We ran r2SCAN on HgVO3 (space group R-3c) and found that its density is 9.09 g/cc, its signed distance to the hull of all other phases (positive above) is 239 meV atom⁻¹, its cohesive energy per atom is 4.38 eV/atom and its D(E_F) is 0.32 per eV per atom.
When CuFeSc2O5 (space group P-6m2) is calculated with HSE06, the enthalpy of formation is -2.64 eV/atom.
When BiTe3 (space group R-3m) is calculated with r2SCAN+rVV10, the average volume per atom is 34.4 Å3/atom.
We ran HSE06 with spin-orbit coupling on Ba3Sn4Ge2 (space group P-3m1) and found that its SOC-included electronic gap at the HSE06 level is 0.00 eV and its E_inv (HSE06, negative for inverted bands) is -0.86 eV.
When RbSrSnNbO6 (space group F-43m) is calculated with r2SCAN, the magnetic moment per atom is 0.00 μB per atom.
We ran r2SCAN on Os3MnLi (space group Pbcm) and found that its average volume per atom is 15.0 Å3/atom.
We ran r2SCAN on Pd4Fe2SeS3 (space group Cm) and found that its average volume per atom is 15.4 Å3/atom.
We ran r2SCAN on OsTcCr6 (space group Pm-3) and found that its shear elastic modulus is 108 GPa and its Young's modulus is 272 GPa.
We ran r2SCAN on Re5W4Zr4 (space group C2/m) and found that its shear elastic modulus is 90 GPa and its Young's modulus is 241 GPa.
When YGa3O6 (space group P21/c) is calculated with r2SCAN+rVV10, the theoretical E_g is 4.14 eV.
We ran r2SCAN on the (212) surface plane of Pd2Mn2B (space group P4/mmm) and found that its specific surface energy is 1.08 J m-2.
We ran r2SCAN on SrCdAlF7 (space group P4mm) and found that its average volume per atom is 13.2 Å3/atom.
When VZrGe2 (space group P-3m1) is calculated with r2SCAN, the theoretical E_g is 0.00 eV.
When InNb2 (space group I4/mmm) is calculated with r2SCAN, the enthalpy of formation is -0.05 eV/atom.
When B5C36N5 (space group P1) (compare: mixture) is calculated with BEEF-vdW against the same mixture relaxed again, the BEEF-vdW decomposition energy ΔE_d (compound minus competing-phase mixture) is 46 meV atom⁻¹.
When Na2LaTi2RuO9 (space group P-3c1) is calculated with r2SCAN+U, the magnetic moment per atom is 0.00 μB per atom.
We ran r2SCAN+rVV10 on CrMn2SbS6 (space group C2/m) (remark: the magnetic order is undecided) and found that its largest site-resolved magnetic moment is 4.18 Bohr magnetons, its μ_0M is 0.29 T, its magnitude of the spin polarisation P at the Fermi energy is 100 % and its energy of the lowest non-ferromagnetic order relative to the ferromagnetic state is 0.0 meV per magnetic atom.
We ran r2SCAN on AlSi6 (space group Imma) and found that its theoretical E_g is 0.00 eV.
When Be5ZnN4 (space group R3m) is calculated with r2SCAN, the average volume per atom is 7.5 Å3/atom.
When NbHfBa2Te6 (space group P21/m) is calculated with r2SCAN (remark: the magnetic order is undecided), the largest site-resolved magnetic moment is 0.92 Bohr magnetons, the μ_0M is 0.04 T, the magnitude of the spin polarisation P at the Fermi energy is 86 % and the energy of the lowest non-ferromagnetic order relative to the ferromagnetic state is 0.0 meV per magnetic atom.
We ran r2SCAN on LaNiSi (space group P-6m2) and found that its magnetic moment per atom is 0.00 μB per atom.
When BiYSr2Se5 (space group C2/m) is calculated with r2SCAN, the average volume per atom is 31.8 Å3/atom.
We ran r2SCAN on AuMgCuO2 (space group P21/c) and found that its average volume per atom is 11.1 Å3/atom.
When V3MnAg2S8 (space group R3m) is calculated with r2SCAN+rVV10, the average volume per atom is 18.4 Å3/atom.